Calculated properties

r²SCAN run on YAl3O6 (C2/c), at 600 K finished: lattice heat conductivity = 4.5 W/(m·K), k_L (no isotope scattering) = 4.5 W/(m·K), phonon thermal conductivity κ_ph in grains of size 100 nm = 3.8 W/(m·K), thermal diffusivity α (lattice only) = 1.3 mm²/s, volumetric heat capacity at constant volume = 3.46 MJ/(m³ K), anharmonic phonon linewidth as a percentage of phonon frequency (weighted by heat capacity) = 3.3
r²SCAN run on AgAuF₄ (I4/mcm) finished: average phonon frequency of the Ag atoms = 88 cm-1, average phonon frequency of the Au atoms = 142 cm-1, average phonon frequency of the F atoms = 288 cm-1
r2SCAN + SOC run on Sr3ZnO4 (Cmmm), holes finished: thermoelectric power (TEP) at room temperature with doping of 1e+18 per cubic centimetre = 667 μV/K, thermoelectric power (TEP) at room temperature with doping of 1e+19 per cubic centimetre = 470 μV/K, thermoelectric power (TEP) at room temperature with doping of 1e+20 per cubic centimetre = 283 μV/K, thermoelectric power (TEP) at room temperature with doping of 1e+21 per cubic centimetre = 134 μV/K
r²SCAN run on FeB-type HfB (Pnma) finished: rms displacement u_rms of Hf along [100] at T = 298 K = 0.049 Å, rms displacement u_rms of Hf along [010] at T = 298 K = 0.049 Å, rms displacement of Hf along c at 298 K = 0.049 Å, rms displacement u_rms of B along [100] at T = 298 K = 0.064 Å, rms displacement u_rms of B along [010] at T = 298 K = 0.062 Å, rms displacement of B along c at 298 K = 0.071 Å